Crystal & Symmetry & Functional & Heat of formation [eV per atom] \\
\hline
TiSn3S2Se4Te2 & P3m1 & r²SCAN+D3(BJ) & -0.32 \\
Cr$_5$W$_4$ & #164 & RPA@r²SCAN & 0.08 \\